Calculated properties

Task: estimate the r2SCAN meta-GGA result for a Ga atom (neighbours O at 1.84, 1.84, 1.89, 1.98 and 2.15 Å; nearest metal Zn at 3.03 Å; 2.56 Å from the defect) at interstitial H (charge +1; as a hydroxyl; nearest metals Zn at 2.4 Å, Ga at 2.6 Å, Ga at 2.6 Å, In at 3.1 Å and Zn at 3.2 Å) in low-density amorphous structure of InGaZnO<sub>4</sub> at 5.53 grams per cubic centimetre (remark: such values missed their lab check; a learned potential made the glass).
Answer: ⁷¹Ga quadrupolar coupling constant C_Q -21.1 MHz and EFG asymmetry parameter η 0.89

Task: estimate the PBEsol on rescaled r²SCAN geometries result for an added hydrogen atom in amorphous WN (averaged over cells, 50% occupancy of the most stable site in equilibrium with ideal H<sub>2</sub> gas) (remark: not checked against measurements; a learned potential made the glass).
Answer: log10 gas pressure (bar, 25 °C) -3.5, log10 gas pressure (bar, 100 °C) -1.4 and log10 gas pressure (bar, 400 °C) 2.4

Q: What does PBE0-D3(BJ)//ωB97X-D3(BJ) give for the gas-phase dissociation PH2(OMe) → PH(OMe) + H (remark: not checked against measurements)?
A: The bond dissociation energy D_0 is 3.16 eV.

Q: What does r²SCAN ΔSCF on r²SCAN+rVV10 geometries give for a Si atom (in SiH2; bonded to 2 H, and to 2 Si of the surface) of reacted SiH2 (inserted into a surface Si-Si bond) on Si(100)-(2×1):H with H–Si–Si–H dimers (surface coverage 0.85 nm⁻²) (remark: not checked against measurements; other products may be lower)?
A: The Si 2p3/2 XPS peak shift in binding energy, referenced to Si with 2 bonded H neighbours in SiH<sub>2</sub> vapour is -3.84 eV, the initial-state term of ΔE<sub>B</sub>(Si 2p3/2) relative to Si attached to 2 H in SiH<sub>2</sub> gas is -0.53 eV and the Si 2p3/2 BE shift due to final-state effects, referenced to Si with 2 bonded H neighbors in SiH<sub>2</sub> vapor is -3.31 eV.

Task: estimate the ωB97X-D3(BJ) result for WCl<sub>5</sub> + CH<sub>3</sub>OH → W(CH<sub>3</sub>O)Cl<sub>4</sub> + HCl (gas-phase protonolysis).
Answer: r(W–O) for the bond formed in the first product 1.79 Å, MBO(W–O) for the new bond in the first product 1.30, Hirshfeld charge of W in the first product 0.58 e, d(H–Cl) of the new bond in the second product 1.28 Å and H-Cl Mayer BO (bond formed, product 2) 0.99

Q: What does scalar-relativistic r²SCAN give for a neutral Mg atom interacting with a neutral Si atom in vacuum (lowest-energy electronic solution found)?
A: The HOMO energy at 1.4 Å is -4.66 eV, the HOMO energy at 1.5 Å is -4.43 eV, the HOMO energy at 1.6 Å is -4.74 eV, the HOMO energy at 1.8 Å is -4.88 eV, the HOMO energy at 2 Å is -5.05 eV and the HOMO energy at 2.2 Å is -4.88 eV.

Q: What does transition-state theory on rev-vdW-DF2//r²SCAN+rVV10 give for MoF6 adsorbed on a full inhibitor layer of trimethoxy(propyl)silane (bound by Si(nPr)(OMe)3 → SiC5H13O2* + CH2O* + ½ H2; 2.0 per nm²), less one molecule per cell, on bare W(110) surface (cell footprint 1.48 nm²) (remark: not checked against measurements; the reference layer relaxed to a lower form; with estimated vibrations)?
A: The k<sub>B</sub> T² d ln k<sub>des</sub>/dT for molecular desorption at 400 °C is 3.14 eV, the log10 of the molecular desorption rate constant in s⁻¹ at 250 °C is -13.8, the log10 of the molecular desorption rate constant in s⁻¹ at 400 °C is -7.0 and the log10 of the molecular desorption rate constant in s⁻¹ at 550 °C is -2.7.

Q: What does ωB97M-V//ωB97X-D3(BJ) give for gaseous Pt(PF3)4 (name: tetrakis(trifluorophosphine)platinum)?
A: The cation relaxation energy (E<sub>relaxed</sub> − E<sub>neutral</sub> geometry) is -1.20 eV.

Q: What does RPBE//rev-vdW-DF2 give for Rh(CH<sub>2</sub>CHCH<sub>2</sub>)(CO)<sub>2</sub>(a) → Rh(CH<sub>2</sub>CHCH<sub>2</sub>)(CO)(a) + CO(a) on the rhodium (211) surface (remark: this method puts whole depositions too far uphill)?
A: The ΔE<sub>r</sub> (each adsorbed species calculated separately) is -0.48 eV.

Task: estimate the LAK on r²SCAN geometries result for a Zn atom (bonded to 4 O at 1.89 to 2.02 Å) in amorphous In-Ga-Zn-O (In:Ga:Zn = 1:3:2) (defect-free, melt-quenched sample 4) (remark: such values missed their lab check; a learned potential made the glass).
Answer: ⁶⁷Zn quadrupole coupling C_Q (eQV_zz/h) -23.9 MHz

Task: estimate the transition-state theory with Eckart tunneling on r²SCAN-D4//ωB97X-D3(BJ) result for the oxidative addition RhCl3(g) + SiH4(g) → RhH(SiH3)Cl3(g) (remark: the same calculation in ωB97M-V missed its lab check on rates; a ground state's spin is unsure; overstated, as the saddle lies below the reactants; may be far slower at low pressure).
Answer: common logarithm of the high-pressure limiting rate coefficient in cm³ molecule⁻¹ s⁻¹ at 100 °C -9.4, common logarithm of the high-pressure limiting rate coefficient in cm³ molecule⁻¹ s⁻¹ at 200 °C -9.3, common logarithm of the high-pressure limiting rate coefficient in cm³ molecule⁻¹ s⁻¹ at 300 °C -9.4 and common logarithm of the high-pressure limiting rate coefficient in cm³ molecule⁻¹ s⁻¹ at 400 °C -9.6

Q: What does RPBE give for Ti at the Mo(110)/TiN(111) coincidence interface with N-terminated TiN (areal solute density 1/0.98 nm⁻², commensurate 14:13 surface cells, θ = 0.8°, ε(TiN) = 0.2%, -2.7%) (remark: the same calculation in r2SCAN missed its lab check; an idealized interface, with no sites tried inside the TiN; the fracture surfaces are metastable)?
A: The free-surface minus interface segregation energy per solute atom (Rice-Wang, negative = embrittling), with the solute on the TiN fracture surface is -1.95 eV.

Q: What does DFT (PBEsol) give for wurtzite-type GaN with yttrium substituted on 50% of the cation sites (unstressed, disorder represented by a single Ga<sub>24</sub>Y<sub>24</sub>N<sub>48</sub> quasirandom cell) (remark: not checked against measurements)?
A: The basal-plane static dielectric constant at fixed strain is 13.54 and the ε<sub>∥</sub>(0) for E ∥ c at fixed strain is 18.66.

Task: estimate the a collision-limit estimate on r²SCAN-D4//PBE0-D3(BJ) result for the gas-phase reaction Ru(CO)4(NH3) → Ru(CO)3(NH3) + CO (remark: not checked against measurements).
Answer: log10 of an upper bound on the high-pressure rate constant in s⁻¹ at 200 °C 3.9, log10 of an upper bound on the high-pressure rate constant in s⁻¹ at 300 °C 6.4 and log10 of an upper bound on the high-pressure rate constant in s⁻¹ at 400 °C 8.2

Q: What does HSE06 hybrid DFT give for the V<sub>O</sub>-S<sub>O</sub> associate in beta-Ga<sub>2</sub>O<sub>3</sub> in C2/m, #12 (ground-state configuration along the migration path) (remark: not checked against measurements)?
A: The trace of the relaxation volume tensor for q = +2, E<sub>F</sub> at the VBM is 15.6 Å³ and the charge-state +2 relaxation volume, Fermi level pinned to the conduction band edge is 30.4 Å³.

Q: What does r²SCAN + harmonic transition-state theory give for B<sub>i</sub> migration in cubic Al<sub>3</sub>Sc in Pm-3m, #221 (remark: not checked against measurements)?
A: The log10 diffusivity (m²/s, T = 100 °C) is -28.8, the log10 diffusivity (m²/s, T = 400 °C) is -18.6, the log10 diffusivity (m²/s, T = 800 °C) is -13.9, the Arrhenius activation energy E<sub>a</sub> of diffusion at 400 °C is 1.69 eV and the log10 D<sub>0</sub> (D<sub>0</sub> in m²/s, T = 400 °C) is -5.9.

Task: estimate the LAK on r²SCAN geometries result for a Zn atom (bonded to 5 O; 3.78 Å from the defect) at an O vacancy (charge 0; the missing O was bonded to 4 Zn; nearest metals Zn at 1.4 Å, Zn at 1.9 Å, Zn at 1.9 Å, Ga at 3.3 Å and Zn at 3.5 Å) in amorphous Ga-Zn oxide (Ga:Zn = 1:5) (remark: such values missed their lab check; a learned potential made the glass).
Answer: ⁶⁷Zn quadrupole coupling C_Q (eQV_zz/h) -17.2 MHz

Q: What does r2SCAN meta-GGA give for N on O's site with added H near the interface of amorphous Al2O3 on amorphous InGaZnO4 (2.7 Å into the amorphous InGaZnO4 from interface 2) (remark: one site in one model; includes a wider rearrangement of the stack; an unsure charge correction; its depth differs with its charge; not checked against measurements)?
A: The ΔE<sub>pass</sub> relative to H<sub>2</sub> molecules, E<sub>F</sub> at mid-gap of a-InGaZnO<sub>4</sub> (negative = exothermic) is -1.83 eV.

Q: What does r²SCAN+rVV10 give for tetragonal (P42/nmc) ZrO2 with Y on 3.12% of the cation sites, Sc on 3.12% of the cation sites and compensating vacancies on 1.56% of the O sites (stress-free, one quasi-random Zr30YScO63 cell)?
A: The volume/cation is 33.56 Å³.

Task: estimate the transition-state theory on RPBE//r²SCAN+rVV10 result for the reaction SiH2Cl2(g) → SiH2Cl* + Cl* (dissociative adsorption) at the two atoms of one dimer (bare Si and bare Si) on Si(001) 2×1 surface, H-terminated away from the reaction site, with one As atom in the nearest top-layer site of the same kind not bonded to the reaction site (no H on As, 2.36 nm² surface cell) (remark: r2SCAN+rVV10 missed its lab check on barriers).
Answer: base-10 logarithm of the per-site rate (s⁻¹, per free site) of barrier crossing from the gas at 1 Torr and 400 °C -0.8, base-10 logarithm of the per-site rate (s⁻¹, per free site) of barrier crossing from the gas at 1 Torr and 600 °C -0.3, base-10 logarithm of the per-site rate (s⁻¹, per free site) of barrier crossing from the gas at 1 Torr and 800 °C 0.1 and base-10 logarithm of the per-site rate (s⁻¹, per free site) of barrier crossing from the gas at 1 Torr and 1000 °C 0.4

Q: What does scalar-relativistic Hartree-Fock give for an isolated pair of neutral Y atoms (lowest electronic state found, relative to the separate atoms) (remark: not checked against measurements)?
A: The interaction energy at a separation of 0.7 Å is 762.5 eV, the interaction energy at a separation of 0.8 Å is 486.1 eV, the interaction energy at a separation of 0.9 Å is 318.4 eV, the interaction energy at a separation of 1 Å is 211.9 eV, the interaction energy at a separation of 1.1 Å is 143.0 eV and the interaction energy at a separation of 1.2 Å is 96.15 eV.

Q: What does HSE06 hybrid DFT give for the point defect Ti<sub>i</sub> in GaN (charge +2, spin 1, about C3v symmetry, nucleus: Ga with 4 N at 1.82 to 2.12 Å and 1 Ti at 2.34 Å, 2.34 Å from the atom with the most spin, mean of 3 alike)?
A: The ⁶⁹Ga nuclear quadrupole coupling eQV_zz/h is -64.0 MHz, the EFG asymmetry parameter η is 0.29, the local spin population from Voronoi analysis is 0.038 electrons, the local s-channel spin population (PAW-sphere projection) is 0.004 electrons, the integrated p spin density inside the atomic PAW sphere is 0.012 electrons and the atomic d spin population ρ<sub>d</sub> (PAW sphere) is 0.017 electrons.

Q: What does r2SCAN meta-GGA give for GaN (P63mc) with Ge on 1.39% of the Ga sites (6.1×10²⁰ cm⁻³) (periodic array of neutral dopants, at the undoped r2SCAN lattice) (remark: the same calculation in HSE06 missed its lab check)?
A: The optical effective mass change with SOC relative to the value without SOC (undoped host, rigid bands, equal electron count) is 0.0 %.

Q: What does ωB97M-V//ωB97X-D3(BJ) give for the gas-phase ion-pair formation e⁻ + InBr3(CO) → InBr3⁻ + CO⁺ + e⁻ (remark: not checked against measurements)?
A: The thermodynamic energy threshold E<sub>thr</sub> at 0 K is 12.08 eV.